| Crystal | System | Theory | Remark | Soft-mode frequency along a [cm-1] | Soft-mode frequency along b [cm-1] | Soft-mode frequency along c [cm-1] | Soft-mode share of the ionic permittivity along a | Soft-mode share of the ionic permittivity along b | Soft-mode share of the ionic permittivity along c |
|---|---|---|---|---|---|---|---|---|---|
| rocksalt MgO with 1 Mg replaced by Zn in a supercell of 16 formula units | zero stress, Im-3m, pseudocubic axes a ≤ b ≤ c | DFT (LDA) | the same calculation in r2SCAN+rVV10 missed its lab check | 397 | 397 | 397 | 0.15 | 0.15 | 0.15 |
| (Sc, P) co-doped rutile TiO2 with 1 Sc and 1 P on Ti sites in 16 formula units | space group Cm, lowest-energy configuration sampled, fully relaxed at zero pressure, a ≤ b in the parent rutile frame | DFT-PBEsol | the same calculation in r2SCAN+rVV10 missed its lab check; functionals disagree on whether it's polar; the cell is polar, so this may be a frozen ferroelectric's response; undoped rutile TiO2 comes out much too soft | 98 | 98 | 68 | 0.19 | 0.19 | 0.30 |
| (110)-stacked superlattice of perovskite-structured SrTiO3 and SrZrO3 | 3/1 stacking of cation planes, fully relaxed cell, P21 symmetry, pseudocubic setting a ≤ b | DFT-PBEsol | the same calculation in r2SCAN+rVV10 missed its lab check; the cell is polar, so this may be a frozen ferroelectric's response; omits the quantum motion that keeps real SrTiO3 non-polar | 45 | 45 | 132 | 0.10 | 0.13 | 0.19 |
| rutile TiO2 with 2 Sc for Ti and 1 O vacancy in 24 formula units | lowest arrangement found, stress-free, space group P1, the ideal rutile cell's axes a ≤ b | DFT-PBEsol | the same calculation in r2SCAN+rVV10 missed its lab check; the cell is polar, so this may be a frozen ferroelectric's response; undoped rutile TiO2 comes out much too soft | 28 | 28 | 28 | 0.28 | 0.27 | 0.55 |
| boron-substituted rock-salt MgO with 2 Mg vacancies, 4 B for Mg per 16 formula units | lowest-energy configuration found, zero stress, space group Cm, pseudocubic axes with a ≤ b ≤ c | DFT-PBEsol | the same calculation in r2SCAN+rVV10 missed its lab check; the rock-salt cell is partly reconstructed | 308 | 308 | 267 | 0.11 | 0.11 | 0.11 |